Calculated properties

A hydrogen–sulfur defect pair (H_i–S_N) in wurtzite gallium nitride (space group P6_3mc) (in its lowest form at each charge) was studied in r2SCAN meta-GGA (remark: not checked against measurements), where its lowest principal value of the elastic dipole (positive if it expands the crystal) (charge 0) equals 18.9 eV, its middle principal value of the elastic dipole (positive if it expands the crystal) (charge 0) equals 19.3 eV and its highest principal value of the elastic dipole (positive if it expands the crystal) (charge 0) equals 21.8 eV.
Within DD-r²SCAN, Ta on Hf's site next to Y on Hf's site in HfO2 (space group Pca21) (in its lowest form at each charge) (remark: not checked against measurements) is found to have a lowest principal value of the elastic dipole (positive if it expands the crystal) (charge 0) of 2.7 eV, a middle principal value of the elastic dipole (positive if it expands the crystal) (charge 0) of 4.5 eV and a highest principal value of the elastic dipole (positive if it expands the crystal) (charge 0) of 8.7 eV.
Within HSE06 hybrid DFT, a zinc–calcium defect pair (ZnAl–CaAl) in α-alumina (in its lowest form at each charge) (remark: the supercell may bias an open shell's anisotropy; not checked against measurements) is found to have a lowest principal value of the elastic dipole (positive if it expands the crystal) (charge -1, Fermi level at the valence band top) of 17.9 eV, a middle principal value of the elastic dipole (positive if it expands the crystal) (charge -1, Fermi level at the valence band top) of 29.8 eV and a highest principal value of the elastic dipole (positive if it expands the crystal) (charge -1, Fermi level at the valence band top) of 37.4 eV.
A silicon–lithium defect pair (SiAl–LiAl) in wurtzite aluminum nitride (space group P6_3mc) (in its lowest form at each charge) was studied in DD-r²SCAN (remark: not checked against measurements), where its lowest principal value of the elastic dipole (positive if it expands the crystal) (charge 0) equals -3.5 eV, its middle principal value of the elastic dipole (positive if it expands the crystal) (charge 0) equals 0.4 eV and its highest principal value of the elastic dipole (positive if it expands the crystal) (charge 0) equals 2.2 eV.
Within DD-r²SCAN, Sb on Si's site next to interstitial Cl in diamond cubic Si (space group Fd-3m) (in its lowest form at each charge) is found to have a lowest principal value of the elastic dipole (positive if it expands the crystal) (charge 0) of 11.7 eV, a middle principal value of the elastic dipole (positive if it expands the crystal) (charge 0) of 12.6 eV and a highest principal value of the elastic dipole (positive if it expands the crystal) (charge 0) of 30.3 eV.
An oxygen–titanium defect pair (O_i–Ti_Zr) in monoclinic zirconia (space group P2_1/c) (in its lowest form at each charge) was studied in DD-r²SCAN (remark: not checked against measurements), where its lowest principal value of the elastic dipole (positive if it expands the crystal) (charge 0) equals -10.8 eV, its middle principal value of the elastic dipole (positive if it expands the crystal) (charge 0) equals 2.8 eV and its highest principal value of the elastic dipole (positive if it expands the crystal) (charge 0) equals 7.9 eV.
As on Si's site next to B on C's site in 4H-SiC (space group P63mc) (in its lowest form at each charge) was studied in DD-r²SCAN (remark: not checked against measurements), where its lowest principal value of the elastic dipole (positive if it expands the crystal) (charge +1, Fermi level at the valence band top) equals 4.6 eV, its middle principal value of the elastic dipole (positive if it expands the crystal) (charge +1, Fermi level at the valence band top) equals 9.6 eV and its highest principal value of the elastic dipole (positive if it expands the crystal) (charge +1, Fermi level at the valence band top) equals 14.2 eV.
O on As's site next to Si on Ga's site in zinc-blende GaAs (space group F-43m) (in its lowest form at each charge) was studied in r2SCAN meta-GGA, where its lowest principal value of the elastic dipole (positive if it expands the crystal) (charge 0) equals -16.0 eV, its middle principal value of the elastic dipole (positive if it expands the crystal) (charge 0) equals -13.1 eV and its highest principal value of the elastic dipole (positive if it expands the crystal) (charge 0) equals 0.1 eV.